{"formula": "1T-NbSe2", "sg": "P-3m1", "case": "Zn substituting for Nb, 1 in 9", "xc": "optB88-vdW", "density of electronic states g(E) within roughly 0.4 eV on either side of the Fermi level [states/eV per atom]": 0.497}
{"formula": "Cu3AsS4", "sg": "I-42m", "case": "In substituting for Cu (site 1 of 2), 1 in 12", "xc": "r2SCAN+D4", "density of electronic states g(E) within roughly 0.4 eV on either side of the Fermi level [states/eV per atom]": 0.265}
{"formula": "Pd₅Sn", "sg": "Cmmm, orthorhombic", "case": "neutral Sn antisite on the Pd site (Sn_{Pd}) (site 1 of 3), 36-atom cell", "xc": "GGA-PBEsol", "density of electronic states g(E) within roughly 0.4 eV on either side of the Fermi level [states/eV per atom]": 0.635}
{"formula": "Co₄Ni₃Pt", "sg": "R3m, rhombohedral", "xc": "GGA-PBEsol", "density of electronic states g(E) within roughly 0.4 eV on either side of the Fermi level [states/eV per atom]": 1.185, "degree of spin polarisation around EF [%]": -65.24, "largest local spin magnetic moment μ_spin [Bohr magnetons]": 1.769}
{"formula": "Hf₉In₂Ti", "sg": "P4/mmm, tetragonal", "case": "neutral Ti antisite on the In site (Ti_{In}), 24-atom cell", "xc": "HSE06", "density of electronic states g(E) within roughly 0.4 eV on either side of the Fermi level [states/eV per atom]": 0.877}
{"formula": "AsCu₃Se₄", "sg": "P4̄3m, cubic", "xc": "r²SCAN", "density of electronic states g(E) within roughly 0.4 eV on either side of the Fermi level [states/eV per atom]": 0.439}
{"formula": "La3LuCo2Sn5", "sg": "Cm", "xc": "GGA-PBEsol", "density of electronic states g(E) within roughly 0.4 eV on either side of the Fermi level [states/eV per atom]": 0.780, "enthalpy of mixing ΔH_mix from the C2/m end members Lu₄Co₂Sn₅ and La₄Co₂Sn₅ [meV atom⁻¹]": 18.73}
{"formula": "YZr₁₁", "sg": "P6/mmm, hexagonal", "case": "neutral Zr vacancy (V_{Zr}) (next to 2 Y and 10 Zr), 36-atom cell", "xc": "r2SCAN+SOC", "density of electronic states g(E) within roughly 0.4 eV on either side of the Fermi level [states/eV per atom]": 1.208}